| Formula | Symmetry | Case | Functional | Result |
|---|---|---|---|---|
| TiBi₂FeO₆ | R3, no. 146 | V_Bi× (site 1 of 2), 30-atom cell | HSE06 | cell spin magnetic moment 15 μ_B; largest atomic spin magnetic moment 4.152 μ_B |
| La₂Cu₃Al | P6₃/mmc, no. 194 | - | PBEsol | density of states N(E) averaged over approximately E_F ± 0.4 eV 0.521 states/eV per atom |
| V₄AuC₂S | P6̄m2, no. 187 | S_Au×, 32-atom cell | vdW-DF-cx | density of states N(E) averaged over approximately E_F ± 0.4 eV 0.652 states/eV per atom |
| InGa₅P₂As₄ | Cm, no. 8 | V_As× (site 4 of 4), 36-atom cell | LDA | calculated E_LUMO − E_HOMO 0.000 eV |